First-principles data

[r2SCAN+rVV10//rev-vdW-DF2] reaction Ir(acac)(CO)2* → Ir(CH3C(O)CC(CH3)O)(CO)2* + H* on Ir(211) precovered with 1.6 acac per nm², 1.82 nm² cell, acac: acetylacetonate (remark: the same calculation in rev-vdW-DF2 missed its lab check on clean surfaces' barriers; the layer has a lower arrangement that the search missed; the layer rearranges into a higher form than its reference, and a lower one may exist; the search may have missed a lower arrangement of the layer): transition-state energy relative to the gas-phase reactant = -3.65 eV, ETS(covered) − ETS(clean), both relative to the gas phase = 0.35 eV
[rev-vdW-DF2] reaction HI* → H* + I* on Mo(110) precovered with 1.7 PhEt per nm², 1.75 nm² cell, PhEt: ethylbenzene (remark: this method missed its lab check on clean surfaces' barriers; the search may have missed a lower arrangement of the layer; any barrier to entering the layer is left out; the saddle is mainly another motion than the bond's breaking): transition-state energy relative to the gas-phase reactant = -0.83 eV
[optB88-vdW//rev-vdW-DF2] the reaction HCOOH* → HCOO* + H* on Ru(0001) precovered with 1.9 (MeCp) per nm², 1.59 nm² cell (remark: the same calculation in rev-vdW-DF2 missed its lab check on clean surfaces' barriers; any barrier to entering the layer is left out): transition-state energy relative to the gas-phase reactant = -0.63 eV
[RPBE//rev-vdW-DF2] the reaction (CH3)2NNH2* → CH3N(CH2)NH2* + H* on Rh(111) precovered with 3.0 PF3 per nm², 1.01 nm² cell (remark: the barrier may be too high, as the path starts above the reactants' lowest state; the layer rearranges into a higher form than its reference, and a lower one may exist; any barrier to entering the layer is left out): transition-state energy relative to the gas-phase reactant = 1.00 eV